Relaxed structures from a DFT study of Sn on Ga's site next to Zn on Ga's site in GaN (P63mc)

They can include metastable forms and reference structures, such as a clean host or a free molecule. Learned potentials proposed many of the starting structures, and made any amorphous part.

A periodic cell (Ga76N78SnZn), relaxed in HSE06:
156
Lattice="11.1469 -2.7582 5.178 -1.5924 -8.2745 10.356 6.3697 -5.5163 -10.356" pbc="T T T"
N 7.959 -6.507 -8.431
Ga 6.381 -7.353 -7.771
N 6.366 -7.353 -5.815
N 9.547 -7.359 -5.815
N 12.72 -7.361 -5.819
N 4.769 -4.599 -5.797
Ga 6.376 -9.186 -5.191
Ga 4.779 -6.439 -5.175
Ga 7.959 -6.425 -5.173
Ga 11.128 -6.434 -5.182
N 6.378 -9.189 -3.236
N 9.557 -9.196 -3.228
N 12.736 -9.196 -3.226
N 15.918 -9.194 -3.228
N 4.776 -6.438 -3.222
N 7.961 -6.445 -3.211
N 11.139 -6.437 -3.227
N 3.181 -3.682 -3.224
N 6.36 -3.674 -3.211
Ga 4.781 -10.087 -2.638
Ga 7.967 -10.111 -2.597
Ga 11.145 -10.116 -2.59
Ga 14.328 -10.116 -2.589
Ga 6.372 -7.35 -2.59
Ga 9.551 -7.357 -2.588
Ga 12.724 -7.358 -2.588
Ga 15.895 -7.365 -2.557
Ga 4.776 -4.597 -2.587
Ga 7.961 -4.597 -2.603
N 6.449 -12.916 -0.67
N 4.779 -10.028 -0.672
N 7.961 -10.11 -0.647
N 11.147 -10.115 -0.637
N 14.33 -10.111 -0.637
N 9.556 -7.356 -0.635
N 12.737 -7.356 -0.636
N 3.179 -7.337 -0.639
N 6.373 -7.341 -0.636
N 4.78 -4.6 -0.635
N 7.963 -4.595 -0.642
N 11.15 -4.601 -0.637
N 3.203 -1.854 -0.649
Sn 4.782 -11.957 0.009
Ga 11.158 -11.953 0.004
Ga 8.023 -11.944 0.02
Ga 14.33 -11.948 -0.009
Ga 6.403 -9.157 0.008
Ga 9.559 -9.192 0.004
Ga 12.738 -9.193 0
Ga 4.778 -6.43 0.003
Ga 7.969 -6.427 -0.004
Ga 11.146 -6.438 0
Ga 14.328 -6.438 0.005
Ga 3.191 -3.685 0.003
Ga 6.372 -3.678 -0.005
Ga 9.555 -3.684 -0.015
Ga 1.615 -0.975 0.018
N 8.024 -11.916 1.927
N 14.329 -11.946 1.946
N 6.37 -3.679 1.95
N 9.552 -3.688 1.941
N 9.551 -14.71 1.951
N 11.163 -11.952 1.955
N 4.71 -11.916 2.02
N 3.179 -9.18 1.954
N 6.369 -9.196 1.953
N 9.56 -9.182 1.954
N 12.737 -9.191 1.952
N 1.587 -6.433 1.953
N 4.78 -6.44 1.954
N 7.961 -6.438 1.95
N 11.147 -6.434 1.952
N 3.193 -3.691 1.952
Zn 6.408 -12.894 2.635
Ga 9.55 -12.863 2.586
Ga 12.741 -12.87 2.587
Ga 4.773 -10.087 2.622
Ga 7.97 -10.126 2.59
Ga 11.144 -10.113 2.586
Ga 14.328 -10.105 2.585
Ga 6.372 -7.357 2.591
Ga 9.556 -7.353 2.589
Ga 12.736 -7.353 2.59
Ga 3.181 -7.344 2.59
Ga 1.591 -4.59 2.582
Ga 4.779 -4.6 2.587
Ga 7.956 -4.603 2.582
Ga 11.147 -4.599 2.581
Ga 3.172 -1.839 2.584
Ga 6.356 -1.839 2.582
N 14.257 -15.674 4.505
N 9.556 -12.871 4.544
N 12.745 -12.874 4.544
N 1.595 -10.116 4.539
N 7.963 -10.112 4.546
N 11.147 -10.112 4.542
N 3.185 -7.355 4.54
N 6.367 -7.362 4.542
N 9.553 -7.355 4.542
N 12.737 -7.348 4.542
N 1.593 -4.595 4.536
N 4.775 -4.602 4.54
N 7.947 -4.611 4.537
N 11.141 -4.595 4.531
N 6.371 -12.871 4.637
N 4.775 -10.108 4.559
Ga 12.687 -14.708 5.185
Ga 4.787 -11.96 5.185
Ga 7.953 -11.956 5.186
Ga 11.139 -11.95 5.177
Ga 14.304 -11.911 5.187
Ga 3.183 -9.193 5.181
Ga 6.374 -9.2 5.184
Ga 9.551 -9.196 5.178
Ga 12.73 -9.183 5.179
Ga 1.597 -6.431 5.166
Ga 4.778 -6.438 5.175
Ga 7.956 -6.448 5.179
Ga 11.143 -6.438 5.181
Ga 3.184 -3.675 5.173
Ga 6.359 -3.683 5.177
Ga 9.534 -3.725 5.183
N 12.721 -14.713 7.131
N 11.148 -11.952 7.131
N 7.97 -11.947 7.149
N 3.184 -9.193 7.129
N 6.37 -9.196 7.138
N 9.552 -9.196 7.134
N 1.603 -6.432 7.12
N 4.781 -6.436 7.126
N 7.961 -6.438 7.131
N 11.135 -6.445 7.131
Ga 0.027 -7.369 7.723
Ga 9.554 -12.873 7.765
Ga 12.738 -12.872 7.766
Ga 1.598 -10.12 7.762
Ga 4.775 -10.115 7.768
Ga 7.963 -10.114 7.772
Ga 11.145 -10.113 7.766
Ga 3.194 -7.357 7.76
Ga 6.369 -7.357 7.765
Ga 9.553 -7.359 7.767
N 4.78 -10.114 9.721
N 7.965 -10.11 9.73
N 11.148 -10.114 9.724
N 3.209 -7.362 9.706
N 6.375 -7.354 9.716
N 9.556 -7.356 9.726
Ga 11.149 -11.959 10.345
Ga 6.366 -9.191 10.348
Ga 3.189 -9.196 10.357
Ga 9.557 -9.194 10.354
N 11.15 -11.961 12.298
N 6.361 -9.191 12.303
N 9.556 -9.196 12.33
Ga 7.939 -10.128 12.895

A periodic cell (Ga76N78SnZn), relaxed in DD-r2SCAN (18.4% exact exchange):
156
Lattice="11.0986 -2.7462 5.1569 -1.5855 -8.2385 10.3138 6.342 -5.4924 -10.3138" pbc="T T T"
N 7.924 -6.477 -8.397
Ga 6.353 -7.319 -7.738
N 6.338 -7.32 -5.791
N 9.506 -7.326 -5.791
N 12.663 -7.329 -5.796
N 4.748 -4.579 -5.773
Ga 6.348 -9.145 -5.17
Ga 4.758 -6.41 -5.153
Ga 7.925 -6.397 -5.152
Ga 11.079 -6.405 -5.161
N 9.516 -9.155 -3.215
N 12.681 -9.155 -3.213
N 15.849 -9.153 -3.214
N 6.35 -9.148 -3.223
N 4.755 -6.409 -3.208
N 7.927 -6.416 -3.198
N 11.091 -6.408 -3.214
N 3.167 -3.665 -3.211
N 6.332 -3.657 -3.197
Ga 7.932 -10.066 -2.586
Ga 11.097 -10.072 -2.579
Ga 14.265 -10.071 -2.577
Ga 4.76 -10.042 -2.627
Ga 6.344 -7.318 -2.579
Ga 9.509 -7.325 -2.577
Ga 12.668 -7.325 -2.577
Ga 4.755 -4.576 -2.576
Ga 7.927 -4.576 -2.592
Ga 15.826 -7.333 -2.545
N 6.423 -12.861 -0.668
N 4.759 -9.982 -0.669
N 7.927 -10.065 -0.644
N 11.099 -10.07 -0.634
N 14.268 -10.066 -0.634
N 3.165 -7.303 -0.636
N 6.345 -7.307 -0.634
N 9.514 -7.323 -0.632
N 12.681 -7.324 -0.634
N 4.759 -4.579 -0.632
N 7.929 -4.574 -0.639
N 11.102 -4.58 -0.635
N 3.189 -1.845 -0.647
Sn 4.762 -11.904 0.01
Ga 7.989 -11.892 0.02
Ga 11.11 -11.9 0.004
Ga 14.268 -11.896 -0.008
Ga 9.517 -9.151 0.005
Ga 12.682 -9.153 0
Ga 6.375 -9.115 0.009
Ga 4.757 -6.401 0.003
Ga 7.934 -6.398 -0.003
Ga 11.098 -6.41 0.001
Ga 14.265 -6.409 0.006
Ga 3.177 -3.668 0.004
Ga 6.344 -3.661 -0.005
Ga 9.513 -3.667 -0.014
Ga 1.609 -0.97 0.018
N 9.51 -14.645 1.943
N 7.989 -11.864 1.919
N 11.114 -11.9 1.947
N 14.266 -11.893 1.938
N 6.341 -9.155 1.945
N 12.681 -9.15 1.944
N 3.165 -9.14 1.946
N 9.518 -9.141 1.946
N 1.581 -6.404 1.945
N 4.759 -6.411 1.946
N 7.927 -6.409 1.942
N 11.098 -6.405 1.944
N 3.179 -3.674 1.944
N 6.342 -3.662 1.942
N 9.51 -3.672 1.933
N 4.69 -11.864 2.015
Zn 6.381 -12.837 2.626
Ga 9.508 -12.807 2.576
Ga 12.686 -12.813 2.577
Ga 7.935 -10.082 2.58
Ga 11.095 -10.069 2.576
Ga 14.265 -10.06 2.575
Ga 4.752 -10.042 2.614
Ga 3.167 -7.311 2.58
Ga 6.344 -7.324 2.581
Ga 9.514 -7.321 2.579
Ga 12.681 -7.321 2.58
Ga 1.584 -4.569 2.572
Ga 4.758 -4.579 2.577
Ga 7.921 -4.582 2.572
Ga 11.098 -4.579 2.571
Ga 3.158 -1.83 2.574
Ga 6.329 -1.831 2.572
N 14.193 -15.606 4.486
N 9.515 -12.814 4.526
N 12.689 -12.817 4.526
N 1.588 -10.072 4.521
N 4.754 -10.063 4.542
N 7.929 -10.068 4.528
N 11.098 -10.067 4.523
N 3.171 -7.323 4.521
N 6.339 -7.33 4.524
N 9.512 -7.322 4.524
N 12.681 -7.315 4.524
N 1.586 -4.575 4.517
N 4.753 -4.581 4.522
N 7.912 -4.591 4.519
N 11.093 -4.574 4.513
N 6.344 -12.815 4.619
Ga 1.591 -6.402 5.146
Ga 12.63 -14.644 5.164
Ga 4.766 -11.907 5.164
Ga 7.919 -11.904 5.166
Ga 11.09 -11.897 5.157
Ga 14.242 -11.858 5.166
Ga 3.169 -9.152 5.161
Ga 6.346 -9.16 5.165
Ga 9.509 -9.155 5.158
Ga 12.674 -9.142 5.158
Ga 4.757 -6.41 5.154
Ga 7.921 -6.42 5.158
Ga 11.094 -6.408 5.161
Ga 3.17 -3.658 5.152
Ga 6.331 -3.666 5.157
Ga 9.491 -3.709 5.162
N 12.665 -14.649 7.102
N 7.935 -11.894 7.12
N 11.1 -11.899 7.103
N 3.17 -9.152 7.101
N 6.343 -9.155 7.109
N 9.511 -9.155 7.105
N 1.596 -6.404 7.09
N 4.76 -6.408 7.097
N 7.926 -6.409 7.103
N 11.087 -6.416 7.103
Ga 9.513 -12.816 7.734
Ga 12.683 -12.815 7.735
Ga 1.592 -10.076 7.731
Ga 4.755 -10.07 7.737
Ga 7.929 -10.07 7.741
Ga 11.097 -10.068 7.735
Ga 0.027 -7.337 7.692
Ga 3.18 -7.324 7.729
Ga 6.342 -7.324 7.734
Ga 9.511 -7.326 7.737
N 4.759 -10.069 9.681
N 7.93 -10.066 9.691
N 11.099 -10.069 9.684
N 3.196 -7.329 9.667
N 6.348 -7.322 9.677
N 9.514 -7.323 9.687
Ga 11.1 -11.906 10.303
Ga 3.176 -9.156 10.316
Ga 6.338 -9.15 10.306
Ga 9.515 -9.153 10.313
N 11.101 -11.909 12.248
N 6.333 -9.151 12.252
N 9.515 -9.155 12.281
Ga 7.904 -10.084 12.843

A periodic cell (Ga76N78SnZn), relaxed in r2SCAN:
156
Lattice="11.1433 -2.7573 5.1844 -1.5919 -8.2718 10.3687 6.3676 -5.5145 -10.3687" pbc="T T T"
N 7.956 -6.5 -8.441
Ga 6.379 -7.348 -7.779
N 9.544 -7.356 -5.823
N 12.714 -7.358 -5.827
N 6.364 -7.35 -5.823
N 4.767 -4.597 -5.804
Ga 6.374 -9.182 -5.197
Ga 4.777 -6.436 -5.179
Ga 7.956 -6.422 -5.178
Ga 11.123 -6.431 -5.187
N 6.376 -9.185 -3.242
N 9.554 -9.192 -3.233
N 12.732 -9.192 -3.231
N 15.913 -9.19 -3.232
N 4.775 -6.435 -3.226
N 7.959 -6.442 -3.216
N 11.135 -6.434 -3.232
N 3.18 -3.68 -3.229
N 6.358 -3.672 -3.216
Ga 4.78 -10.082 -2.64
Ga 7.964 -10.106 -2.598
Ga 11.142 -10.112 -2.592
Ga 14.323 -10.112 -2.59
Ga 9.547 -7.354 -2.589
Ga 12.719 -7.355 -2.589
Ga 15.89 -7.363 -2.557
Ga 6.37 -7.347 -2.592
Ga 4.775 -4.595 -2.589
Ga 7.958 -4.595 -2.604
N 6.453 -12.915 -0.674
N 4.778 -10.017 -0.675
N 3.202 -1.853 -0.651
N 7.959 -10.106 -0.648
N 11.143 -10.111 -0.638
N 14.325 -10.107 -0.639
N 9.553 -7.353 -0.636
N 12.732 -7.353 -0.638
N 3.177 -7.333 -0.641
N 6.371 -7.336 -0.638
N 4.779 -4.598 -0.637
N 7.961 -4.592 -0.643
N 11.146 -4.599 -0.639
Sn 4.782 -11.953 0.012
Ga 8.022 -11.94 0.022
Ga 11.155 -11.948 0.005
Ga 14.326 -11.944 -0.008
Ga 6.402 -9.151 0.01
Ga 9.556 -9.188 0.006
Ga 12.733 -9.19 0.001
Ga 4.777 -6.427 0.005
Ga 7.967 -6.423 -0.002
Ga 11.143 -6.435 0.002
Ga 14.323 -6.435 0.006
Ga 3.19 -3.683 0.005
Ga 6.37 -3.676 -0.003
Ga 9.552 -3.682 -0.013
Ga 1.615 -0.975 0.02
N 8.017 -11.914 1.93
N 14.324 -11.941 1.947
N 9.548 -3.687 1.942
N 9.548 -14.704 1.952
N 4.713 -11.914 2.032
N 11.158 -11.948 1.956
N 3.178 -9.177 1.956
N 6.367 -9.192 1.955
N 9.556 -9.178 1.955
N 12.733 -9.187 1.954
N 1.587 -6.429 1.954
N 4.778 -6.437 1.955
N 7.959 -6.435 1.952
N 11.143 -6.431 1.953
N 3.192 -3.688 1.954
N 6.368 -3.677 1.952
Zn 6.408 -12.89 2.641
Ga 9.545 -12.859 2.591
Ga 12.737 -12.865 2.591
Ga 4.772 -10.083 2.628
Ga 7.967 -10.123 2.595
Ga 11.14 -10.109 2.591
Ga 14.323 -10.1 2.59
Ga 6.37 -7.354 2.596
Ga 9.553 -7.35 2.594
Ga 12.732 -7.35 2.595
Ga 3.18 -7.341 2.594
Ga 1.59 -4.587 2.587
Ga 4.777 -4.598 2.592
Ga 7.953 -4.6 2.587
Ga 11.143 -4.597 2.586
Ga 3.171 -1.837 2.589
Ga 6.354 -1.838 2.587
N 14.247 -15.671 4.508
N 9.553 -12.866 4.549
N 12.74 -12.868 4.549
N 1.595 -10.112 4.544
N 11.143 -10.108 4.546
N 3.184 -7.352 4.544
N 6.365 -7.359 4.547
N 9.55 -7.352 4.547
N 12.733 -7.345 4.547
N 1.593 -4.593 4.54
N 4.773 -4.599 4.545
N 7.943 -4.61 4.542
N 11.138 -4.593 4.536
N 6.369 -12.867 4.638
N 4.773 -10.104 4.565
N 7.96 -10.109 4.55
Ga 12.681 -14.702 5.193
Ga 4.786 -11.956 5.192
Ga 7.95 -11.952 5.194
Ga 11.134 -11.945 5.185
Ga 14.299 -11.906 5.195
Ga 3.182 -9.189 5.189
Ga 6.371 -9.197 5.193
Ga 9.547 -9.193 5.186
Ga 12.725 -9.179 5.187
Ga 1.597 -6.428 5.174
Ga 4.776 -6.435 5.183
Ga 7.953 -6.446 5.186
Ga 11.139 -6.435 5.189
Ga 3.183 -3.673 5.181
Ga 6.357 -3.681 5.185
Ga 9.53 -3.725 5.191
N 12.716 -14.708 7.139
N 11.144 -11.947 7.139
N 3.182 -9.19 7.137
N 6.368 -9.192 7.146
N 9.549 -9.192 7.141
N 1.603 -6.429 7.127
N 4.779 -6.433 7.134
N 7.958 -6.435 7.139
N 11.131 -6.442 7.139
N 7.967 -11.942 7.156
Ga 0.027 -7.367 7.733
Ga 9.551 -12.868 7.776
Ga 12.734 -12.867 7.777
Ga 1.598 -10.116 7.773
Ga 4.774 -10.111 7.779
Ga 7.961 -10.11 7.783
Ga 11.141 -10.108 7.776
Ga 3.193 -7.354 7.772
Ga 6.367 -7.354 7.776
Ga 9.549 -7.356 7.778
N 4.779 -10.11 9.731
N 7.962 -10.106 9.741
N 11.144 -10.11 9.734
N 3.209 -7.359 9.718
N 6.373 -7.351 9.727
N 9.553 -7.353 9.737
Ga 11.145 -11.954 10.359
Ga 3.188 -9.193 10.371
Ga 6.364 -9.187 10.362
Ga 9.554 -9.19 10.368
N 11.146 -11.958 12.312
N 6.358 -9.187 12.316
N 9.553 -9.192 12.344
Ga 7.936 -10.124 12.911
